{"formula": "Sn4PbTe5", "sg": "I4/mmm, no. 139", "xc": "RPBE", "cell volume per atom [Å³ per atom]": 35}
{"formula": "vacancy-ordered double perovskite PbCs2Cl6", "case": "(110) surface, 7.7 Å film", "xc": "GGA-PBE", "electron affinity χ [eV]": 5.7}
{"formula": "CdCl2", "case": "In substituting for Cd in a sheet, 25% In", "xc": "GGA-PBEsol", "remark": "doubtful", "net spin magnetization integrated over the cell [μB]": 0.125, "largest on-site spin moment [μB]": 0.049}
{"formula": "Sr2MgReO6", "sg": "Fm-3m", "case": "neutral Mg vacancy, 40-atom cell", "xc": "r2SCAN meta-GGA", "remark": "doubtful", "mean density of states in a window of roughly ±0.4 eV centred on EF [states/eV per atom]": 0.161, "degree of spin polarisation around EF [%]": 69.53, "net spin magnetization integrated over the cell [μB]": 1.998, "largest on-site spin moment [μB]": 0.228}
{"formula": "L12 PtFe3", "case": "(111) surface, 8.6 Å film", "xc": "revPBE", "remark": "doubtful: it includes the strain energy of another functional's geometry", "specific surface energy [J/m²]": 1.7}
{"formula": "BiSb5Se3Te6", "sg": "Cm, no. 8", "case": "free-standing 2D crystal, 1 layer", "xc": "PBE+D3(BJ)", "harmonic mean of the directional hole effective masses [m0]": 0.228}
{"formula": "Pd", "case": "(10-10)-oriented film, about 9 Å thick, with Rh for the outermost Pd", "xc": "r2SCAN meta-GGA", "work function [eV]": 5.3}
{"formula": "perovskite ZrBaS3", "sg": "Pnma, no. 62", "case": "(001) surface, 7.0 Å film", "xc": "GGA-PBE", "nearest-neighbor distance averaged over all atoms [Å]": 2.572, "z_max − z_min of the slab's atomic positions [Å]": 6.283, "min. internuclear distance [Å]": 2.349}
{"formula": "Hf2SnSiO8", "sg": "Pmmm, no. 47", "xc": "GGA-PBE", "bulk modulus B [GPa]": 209}
{"formula": "SnCdAsP", "sg": "I2_12_12_1, no. 24", "xc": "PBE+D3", "E_mix (ref. CdSnAs2 and CdSnP2, both I-42d) [meV atom⁻¹]": 4.353}
{"formula": "Cu2Pt", "sg": "C2/m, no. 12", "case": "(100) surface, 11.9 Å film", "xc": "GGA-PBEsol", "work function [eV]": 4.9}
{"formula": "B2 MnNi", "sg": "Pm-3m, no. 221", "xc": "WC", "calculated bandgap energy [eV]": 0.0, "expt.": "MnNi (L1_0, P4/mmm): band gap = 0 eV (a metal, no gap)"}
{"formula": "aragonite-type SrCO3", "case": "(001) surface, 16.8 Å film", "xc": "GGA-PBEsol", "remark": "doubtful", "electron affinity χ [eV]": 0.7}
{"formula": "In2AlNP2", "sg": "Pm, no. 6", "xc": "MACE-MPA-0 (machine-learned potential)", "bulk modulus B [GPa]": 79}
{"formula": "MoAlB MAB phase", "sg": "Cmcm", "case": "(001) surface, 7.7 Å film", "xc": "GGA-PBE", "remark": "doubtful: it includes the strain energy of another functional's geometry", "specific surface energy [J/m²]": 2.8}
{"formula": "2H graphite (C)", "case": "neutral single vacancy (site 1 of 2), 48-atom cell, from the pure elements", "xc": "TPSS", "remark": "doubtful: it includes the strain energy of another functional's geometry", "ΔEf [eV]": 8.0}